Computed values

* NbSeS (space group No. 160), 4 + 4 superlattice: rVV10 D(E) averaged from about 0.4 eV below to about 0.4 eV above EF 0.748 states/eV per atom, Hill shear modulus 24.33 GPa, E_VRH 62.67 GPa, elastic constant C11 149.6 GPa, elastic constant C12 53.77 GPa, elastic constant C13 13.47 GPa
* NaInAs (space group C2/m): MS2 calculated VBM–CBM gap 0.4 eV
* LaNb2Si2C (space group No. 123): HSE calculated VBM–CBM gap 0.0 eV
* Cu3Ni3C2 (space group No. 148), 2 + 2 superlattice: r²SCAN ΔEf 0.3 eV per atom
* MgPb2SnSe4 (space group No. 12): DFT-LDA (remark: doubtful: it includes the strain energy of another functional's geometry) ΔEf -0.7 eV per atom
* CoCuAuNi2 (space group No. 99), 1 + 1 superlattice: r²SCAN D(E) averaged from about 0.4 eV below to about 0.4 eV above EF 0.948 states/eV per atom, spin polarization ratio near the Fermi energy -61.45 %, maximum site-projected spin moment 2.075 Bohr magnetons
* SrPt2GeSi (space group No. 129): PET-MAD-S 1.6 (machine-learned potential) bulk modulus 106 GPa
* Sc2Se3 (scandium(III) selenide), ultrathin sheet: mTASK electron affinity (EA) 4.3 eV
* Fe3AlSiGe (space group Pmma), 2 + 2 superlattice: HSE calculated VBM–CBM gap 0.0 eV
* TiNb (space group P-6m2), 1 + 1 superlattice: GGA-PBEsol D(E) averaged from about 0.4 eV below to about 0.4 eV above EF 1.364 states/eV per atom
* Rb2SrCaAs2 (space group No. 115): HSE directionally averaged hole effective mass (harmonic mean) 1.069 m_e
* 2H-CuAlO2 (space group P63/mmc): LDA+U calculated VBM–CBM gap 2.3 eV